DFT results

At the DFT-LDA level, ordered Al0.5In0.5 (space group P4/mmm) (remark: doubtful: it includes the strain energy of another functional's geometry) shows a mixing energy relative to Al and In in the Fm-3m structure of 148.5 meV per atom.